Simulation summary

Crystal	Symmetry	Functional	Reflectance trough wavelength [nm]	Reflectance at the dip [%]
Y2ZrN3	I4/mmm	r2SCAN	600	2
LuFe6Ge6	P6/mmm	r2SCAN	460	46